DFT results

| Formula | Symmetry | Functional | Film's extinction coefficient k at 248 nm | Film's refractive index n at 248 nm |
|---|---|---|---|---|
| Cu2MgIn2S5 | Cm | r²SCAN with the gap of HSE06, with independent particles | 0.78 | 2.77 |
| Sr3CaIrO6 | R-3c | r²SCAN with the gap of HSE06, with independent particles | 0.29 | 2.11 |
| Fe2CrAl | Fm-3m | r²SCAN, with independent particles | 2.29 | 1.61 |
| Ga7Ge2 | P-31m | r²SCAN, with independent particles | 3.07 | 0.24 |
| Pu2Ir2Zn | Immm | r²SCAN, with independent particles | 2.64 | 1.94 |
| Ho4PtCu3 | Pm | r²SCAN, with independent particles | 2.10 | 1.56 |
| Sr6Sn2ON | Fm-3m | r²SCAN, with independent particles | 1.76 | 1.37 |
| Hf4ON | P21/c | r²SCAN, with independent particles | 1.83 | 2.12 |
| Sr4IrO6 | R-3c | r²SCAN with the gap of HSE06, with independent particles | 0.24 | 2.10 |
| RhAuBi4 | P4/mmm | r²SCAN+rVV10, with independent particles | 2.38 | 1.49 |
| Co3Al2B2 | Cmmm | r²SCAN, with independent particles | 1.78 | 2.74 |
| CaHg2Cd | Fm-3m | r²SCAN+rVV10, with independent particles | 2.15 | 0.76 |
| Mn3Ir5 | Cmmm | r²SCAN, with independent particles | 2.92 | 1.30 |
| Ni2MnIrO8 | Cmmm | r²SCAN, with independent particles | 1.48 | 1.94 |
| La3Ir3O11 | Pn-3 | r²SCAN, with independent particles | 0.65 | 2.36 |
| rhombohedral Sb2Se3 | R-3m | r²SCAN+D4 with the gap of HSE06, with independent particles | 2.61 | 0.89 |
| Ti2Bi | I4/mmm | r²SCAN, with independent particles | 2.86 | 2.21 |
| MnFe4Ga | P-1 | r²SCAN, with independent particles | 2.10 | 1.58 |
| As8Se3 | R-3m | r²SCAN+D4, with independent particles | 2.87 | 1.36 |
| Sc3CrC4 | Immm | r²SCAN+rVV10, with independent particles | 1.85 | 2.37 |
| V2Al | I4/mmm | r²SCAN, with independent particles | 2.55 | 1.55 |
| CuMgO2 | C2/m | r²SCAN with the gap of HSE06, with independent particles | 0.41 | 2.13 |
| RbAu4Sn4 | P42/nmc | r²SCAN, with independent particles | 1.76 | 1.00 |
| CoTe6O13 | R-3 | r²SCAN+U with the gap of HSE06, with independent particles | 0.80 | 3.01 |